Computed values

crystal & symmetry & case & method & remark & most negative stable charge state [e] \\
\hline
monoclinic hafnium oxide & P2$_1$/c & nearest-neighbor Si$_{\mathrm{Hf}}$–Ba$_{\mathrm{Hf}}$ pair & hybrid DFT (HSE06) & shallow levels aren't counted & -2 \\